First-principles data

[BEEF-vdW on rev-vdW-DF2 geometries] bare Ir(111) substrate, ordered monolayer of the thiol C11H24S (R-SH → RS* + ½ H2, R = undecyl), molecules packed at 5.24 per nm², 1 to a cell (remark: not checked against measurements): substrate workfunction (WF) before SAM deposition = 5.72 eV
[HSE06 on r2SCAN geometries] amorphous phase of In-Ga-Zn-O with 2:1:2 cation stoichiometry, O atom (neighbours Ga at 1.96 Å (which has 3 O), Ga at 2.06 Å (5 O), In at 2.16 Å (5 O), Zn at 2.16 Å (5 O); 4.1 Å from the defect) at an O vacancy holding one H (charge 0; as H on metal; the missing O was bonded to 2 Ga and 1 Zn; nearest metals Ga at 1.7 Å, Zn at 1.9 Å, Ga at 2.3 Å, Zn at 3.0 Å and In at 3.4 Å) (remark: a learned potential made the glass; it may ionize in a larger cell; this form is never the stable one in HSE06): s-orbital spin population in the atom's PAW sphere = 0.009 electrons, p-orbital spin population in the atom's PAW sphere = 0.044 electrons